Calculated properties

With BEEF-vdW, we obtain for the point defect Zn$_{Ge}$ in α-germanium monotelluride [R3m] (on 1 of 16 sublattice sites) (remark: doubtful: it includes the strain energy of another functional's geometry) a substitutional energy of -0.26 eV. With LDA, we obtain for Ti$_{8}$C$_{4}$N$_{3}$O [R$\bar{3}$m] a N(E) within ~0.4 eV of E$_{F}$ of 0.343 states/eV per atom. With LDA, we obtain for magnesium acetylide [P4$_{2}$/mnm] a calculated largest E$_{g}$ near the Fermi energy of 2.259 eV and a calculated gap between the highest occupied and lowest unoccupied levels of 2.259 eV. With MS-B86bl, we obtain for a neutral Pd vacancy in Y4Rh3Pd [P4/mmm] (32-atom cell) a N(E) within ~0.4 eV of E$_{F}$ of 0.517 states/eV per atom. With PBEsol, we obtain for the neutral point defect Va$_{B}$ (site 5 of 5) in Ga$_{2}$B$_{5}$P$_{6}$Sb [R3m] (42-atom cell, μ$_{i}$ = μ$_{i}$(pure element)) (remark: doubtful: a label or description may not fit the structure that was computed) a ΔE$_{f}$ of 0.72 eV. Calculations on the point defect Bi$_{Ta}$ in tantalum molybdenum sulfide (TaMoS$_{4}$) [R3m] (on 1 of 4 sublattice sites) with HSE06+D3(BJ) yield a N(E) within ~0.4 eV of E$_{F}$ of 0.107 states/eV per atom. Calculations on Ni$_{2}$AgCuBa$_{2}$F$_{12}$ [C2] with MS0 yield a maximum local spin moment of 1.685 Bohr magnetons. Calculations on Mg$_{5}$Zr$_{2}$Ta$_{2}$ intermetallic [Immm] with r2SCAN yield a B$_{0}$ of 67 GPa. With r²SCAN+D3(BJ), we obtain for the neutral point defect Va$_{S}$ (site 8 of 8) in hafnium titanium tin sulfide (Hf$_{2}$TiSnS$_{8}$) [P3m1] (36-atom simulation cell) (remark: doubtful: the moment doesn't fit the electron count, so bands are partly filled on this k-mesh) a net spin magnetisation per cell of 0.998 Bohr magnetons and a maximum local spin moment of 0.119 Bohr magnetons. Calculations on the point defect Pb$_{In}$ (site 1 of 2) in indium telluride (In$_{3}$Te$_{4}$) [R$\bar{3}$m] (on 1 of 12 sublattice sites) with rVV10 yield a N(E) within ~0.4 eV of E$_{F}$ of 0.325 states/eV per atom. With OFR2, we obtain for Ta2CoIrGe2 [Pmc21] a N(E) within ~0.4 eV of E$_{F}$ of 0.434 states/eV per atom. Calculations on the neutral point defect Va$_{P}$ (next to 2 Ga and 2 In) in Ga$_{2}$In$_{6}$P$_{3}$As$_{5}$ [P1] (32-atom cell, μ$_{i}$ = μ$_{i}$(pure element)) with PBEsol yield a ΔE$_{f}$ of 2.51 eV. With rVV10, we obtain for the (0001) surface of Nb4Mo3Ru2 [P-3m1] (8.2 Å film) (remark: doubtful: it includes the strain energy of another functional's geometry) a surface energy σ of 3.55 J m⁻². Calculations on the (110) surface plane of platinum germanide (Pt$_{5}$Ge) [C2/m] (13.4 Å thick) with r²SCAN+SOC yield a vacuum work function of 5.39 eV. With MACE-MPA-0 (machine-learned potential), we obtain for the point defect Ge$_{Mn}$ in copper manganese sulfide (CuMn$_{2}$S$_{4}$) [I4$_{1}$/amd] (on 1 of 8 sublattice sites) a substitutional energy of 1.06 eV. With r2SCAN, we obtain for the neutral point defect Va$_{Sn}$ (site 2 of 3) in Sn$_{3}$Ge$_{7}$Si$_{6}$ [Cm] (32-atom simulation cell) a N(E) within ~0.4 eV of E$_{F}$ of 0.161 states/eV per atom.